Calculated properties

r2SCAN meta-GGA gives Li4Pt7As6 in Im-3m a theoretical VBM–CBM gap of 0.0 eV. HSE06 hybrid DFT predicts that trigonal Ba8Hf3Ta4O24 in #164 has a theoretical VBM–CBM gap of 4.9 eV. HSE06 hybrid DFT predicts that triclinic Mg13Cd7Zn14SnSe35 in #1 has a theoretical VBM–CBM gap of 1.4 eV. HSE06+D3 predicts that Sc2GaAlO6 in P21/c has a theoretical VBM–CBM gap of 6.8 eV. HSE06 hybrid DFT gives Zr6Nb2O17 in C2 a theoretical VBM–CBM gap of 4.5 eV. HSE06 hybrid DFT gives monoclinic OsSbP in #14 a theoretical VBM–CBM gap of 0.9 eV. HSE06 hybrid DFT predicts that K2SnO2 in P-1 has a theoretical VBM–CBM gap of 2.2 eV. r²SCAN+rVV10 gives orthorhombic CuAl2PN4 in #31 a theoretical VBM–CBM gap of 2.6 eV. HSE06 hybrid DFT gives orthorhombic CuV2O5 in #62 a theoretical VBM–CBM gap of 1.6 eV. r2SCAN meta-GGA predicts that cubic Tb4Zn13 in #229 (remark: 4f levels left out) has a theoretical VBM–CBM gap of 0.0 eV. HSE06 hybrid DFT predicts that rhombohedral LaInBiN in #160 has a theoretical VBM–CBM gap of 0.9 eV. HSE06 hybrid DFT predicts that GaAsO4 in Pna21 has a theoretical VBM–CBM gap of 5.6 eV.